Computed values

Crystal	Space group	System	Theory	Remark	Result
amorphous In-Ga-Zn oxide (In:Ga:Zn = 3:2:1)	-	O atom (bonded to 3 In and 1 Ga; 2.49 Å from the defect) at an O vacancy holding one H (charge -1; as H on metal; the missing O was bonded to 2 In, 1 Ga and 1 Zn; nearest metals Ga at 1.6 Å, In at 2.1 Å, In at 2.2 Å, Zn at 2.9 Å and Zn at 3.0 Å)	r²SCAN	such values missed their lab check; a learned potential made the glass; it may ionize in a larger cell; metals trap two of the electrons, and in HSE06 such forms are almost never as stable as charge +1	¹⁷O quadrupolar coupling constant C_Q -2.12 MHz; asymmetry parameter η of the electric field gradient tensor 0.81
near-interface As_Si in SiO<sub>2</sub>/4H-SiC (polar faces)	-	2.5 Å into the amorphous SiO2 from interface 2, the C face, (000-1), of 4H-SiC against SiO2, at a site bonded to 1 C + 3 O	HSE	one site in one model	net spin polarization N↑ − N↓ in charge state -1 0.00 Bohr magnetons; shortest bond length of the As atom, to O, charge state -1 1.746 angstrom; partial charge of the arsenic atom from intrinsic atomic orbitals, charge state -1 1.33 e
hydroxylated alpha-Al<sub>2</sub>O<sub>3</sub> (0001) carrying 15.3 × 10¹⁴ bridging OH/cm²	-	band of the antisymmetric deformation of CH3 bonded to C (2 modes per cell) at the reacting site after the step O-SiMe3* + ZnEt2 → O-ZnEt* + SiMe3Et (earlier: SiMe3(NMe2) binds at O-H and loses NMe2 as HNMe2), 1.4 nm² cell	rev-vdW-DF2	not checked against measurements; the product may have lower forms	IR intensity per cell with the field normal to the surface 1.4 km/mol
wurtzite GaN	P63mc	K on Ga's site, charge +1, spin 3/2, about Cs symmetry, nucleus: N with 4 Ga at 1.94 to 1.95 Å, 2.87 Å from the atom with the most spin, mean of 3 alike	PBEsol on HSE06 geometries	a state with opposed spins is lower; the ground state is unsure	¹⁴N Fermi contact hyperfine constant 1.07 MHz; nitrogen-14 anisotropic hyperfine parameter (A∥ − a)/2 0.99 MHz; C<sub>Q</sub>(¹⁴N) 0.24 MHz; spin-up minus spin-down electron count in the atom's Voronoi cell 0.057 electrons
hydrogen-passivated (2×1) reconstruction of the germanium (001) surface, outside the reaction site	-	reaction Si3H8(g) → Si2H5* + SiH3* (dissociative adsorption; Si2H5 goes to the Ge atom and SiH3 to the Sn atom) at the two atoms of one dimer (bare Ge and bare Sn), 2.56 nm² cell	RPBE//r2SCAN+rVV10	r2SCAN+rVV10 missed its lab check on barriers; one fragment hasn't reached its own site	activation energy from the adsorbed state 0.71 eV; apparent barrier referenced to separated reactants 0.94 eV; maximum uphill energy along the reaction pathway, from any state to any later one 0.94 eV
diamond cubic Si	Fd-3m	Au on Si's site next to Te on Si's site, charge +1, spin 1, about C3v symmetry, nucleus: Si with 3 Si at 2.32 to 2.34 Å and 1 Au at 2.40 Å, 2.4 Å from the atom with the most spin, mean of 3 alike	PBEsol on HSE06 geometries	the ground state is unsure	spin-up minus spin-down electron count in the atom's Voronoi cell 0.205 electrons
bare m-HfO<sub>2</sub>(-111) surface	-	Cl atom (in Cl3Ti; bonded to Ti, and to 2 Hf of the surface) of the adsorbed product of the step TiCl3* → TiCl2* + Cl* (earlier: TiCl4 dissociates at its bond to Cl), coverage 0.76 per nm²	HSE06 ΔSCF on r2SCAN+rVV10 geometries	not checked against measurements; the product may have lower forms	Cl 2p3/2 core-electron binding energy shift (ΔCEBE) relative to Cl bound to Ti in an isolated TiCl<sub>4</sub> molecule -2.26 eV
(101)-oriented alpha-cristobalite SiO<sub>2</sub> with 4.9 Q3 Si-OH surface sites per nm²	-	band of the Si-O stretch of OH bonded to Si (mixed with the motion of the slab's own bonds; bend of OH bonded to Si; the higher in wavenumber of 2 such; 2 modes per cell) at the reacting site after the step O-HfBr3* + H2O → O-HfBr2(OH)* + HBr (earlier: HfBr4 binds at O-H and loses Br as HBr), 1.6 nm² cell	GGA-PBEsol	not checked against measurements; the product may have lower forms	IR intensity per cell with the field normal to the surface 8.9 km/mol
reaction Cu(P(CH3)3)(acac)* → Cu(CH3C(O)CHC(CH2)O)(P(CH3)3)* + H* on Al-terminated θ-CuAl2(001) precovered with 1.6 acac per nm²	-	1.83 nm² cell, acac: acetylacetonate	harmonic transition-state theory on optB88-vdW//rev-vdW-DF2	the same calculation in rev-vdW-DF2 missed its lab check on clean surfaces' barriers; the surface itself rearranges; an adsorbed state may be short-lived; it may split as it lands; may be too fast, as any rise to the separated fragments isn't counted	log10(k<sub>1</sub>/s⁻¹), forward step, T = 200 °C -3.5; log10(k<sub>1</sub>/s⁻¹), forward step, T = 300 °C -0.6; log10(k<sub>1</sub>/s⁻¹), forward step, T = 400 °C 1.4
amorphous Zn2SiO4	-	reaction Si-O + NH3 → Si-NH2 + H-O of one molecule with one Si-O bond, at one 1.64 Å bond picked as typical, with the attacked Si bonded to 4 O, and the leaving O to 1 Si and 2 Zn at angles of 121° and 125° to the bond	rev-vdW-DF2 on r2SCAN+rVV10 geometries	not checked against measurements; a learned potential made the glass; other bonds change too; the search is unsure in glasses with a metal	energy of the pre-reaction complex relative to the gas-phase molecule and the bare glass 1.09 eV
Ti2AlN	P63/mmc	Rh migration by the vacancy mechanism, on Al's site, paired with a vacancy of Al	r²SCAN	not checked against measurements	binding energy of the solute–vacancy pair (positive values mean binding) 0.03 eV
amorphous Ga2O3	-	O atom (bonded to 3 Ga; 2.68 Å from the defect) at interstitial H (charge -1; as a hydroxyl; nearest metals Ga at 2.4 Å, Ga at 2.4 Å, Ga at 2.6 Å, Ga at 2.6 Å and Ga at 2.6 Å)	LAK on r2SCAN geometries	such values missed their lab check; a learned potential made the glass; metals trap two of the electrons; includes a lasting rearrangement of the glass	¹⁷O quadrupolar coupling constant C_Q 4.78 MHz
antipolar orthorhombic (Pbca) HfO2 with Sr on 3.12% of the cation sites, compensating vacancies on 1.56% of the O sites and uncompensated vacancies on 3.12% of the O sites	-	stress-free, one quasi-random Hf31SrO61 cell	r²SCAN	not checked against measurements	ΔE vs. Pca2_1 -13.2 meV per formula unit
a-In–Ga–Zn–O with cation ratio In:Ga:Zn = 3:1:1	-	O atom (bonded to 1 In and 2 Zn at 1.91 to 2.09 Å), defect-free, quenched sample 8	LAK on r2SCAN geometries	such values missed their lab check; a learned potential made the glass	¹⁷O quadrupolar coupling constant C_Q 4.48 MHz
cubic yttrium oxide	Ia-3	Hf incorporated on the Y sublattice adjacent to an Y vacancy defect, charge -2, on the Y site with 6 O at 2.28 Å and the Y site with 6 O at 2.25 to 2.33 Å, atom: O with 3 Y at 2.13 to 2.24 Å, 2.6 Å from the defect	HSE06 ΔSCF on r2SCAN geometries	such values missed their lab check	O 1s BE shift vs. pristine crystal -1.32 eV
amorphous In-Ga-O with In:Ga = 1:5	-	O atom (neighbours Ga at 1.89 Å (which has 4 O), Ga at 1.95 Å (5 O), Ga at 2.13 Å (5 O), In at 2.64 Å (6 O); 1.8 Å from the defect) at an O vacancy (charge +2; the missing O was bonded to 3 Ga; nearest metals Ga at 1.9 Å, Ga at 1.9 Å, Ga at 2.0 Å, Ga at 3.5 Å and Ga at 3.6 Å), 1 eV broadening, energy scale calibrated to ZnO's measured peak	r2SCAN with a full core hole	not checked against measurements; a learned potential made the glass	absolute height of the 1st of 3 peaks in the oxygen K-edge absorption spectrum 1.60 Mb; σ<sub>abs</sub> at O K-edge peak 2 of 3 0.78 Mb; O K-edge XAS peak height (absolute cross section, 3rd of 3 peaks) 0.36 Mb